DFT (PBEsol) run on cubic NiTaSi (space group F-43m) finished: electronic DOS in a window of about ±0.2 eV centered on the Fermi energy = 0.736 states/eV per atom, average band velocity magnitude at EF = 3.846 10⁵ m/s, VRH shear modulus G = 79.31 GPa, modulus of elasticity (Hill average) = 210.5 GPa, c11 = 305.2 GPa, c12 = 151.4 GPa
DFT (PBEsol) run on orthorhombic cobalt monogermanide (space group Pnma) finished: electronic DOS in a window of about ±0.2 eV centered on the Fermi energy = 0.812 states/eV per atom
HSE06 hybrid DFT run on Na2AgInSe2 (space group P-6m2), on the lattice of Na2AgAuSe2 finished: electronic DOS in a window of about ±0.2 eV centered on the Fermi energy = 0.250 states/eV per atom
DFT (PBEsol) run on tetragonal AlCuRu2 (space group P4/mmm) finished: electronic DOS in a window of about ±0.2 eV centered on the Fermi energy = 0.809 states/eV per atom, VRH shear modulus G = 110.2 GPa, modulus of elasticity (Hill average) = 285.6 GPa, c11 = 433.0 GPa, c12 = 73.43 GPa, c13 = 197.2 GPa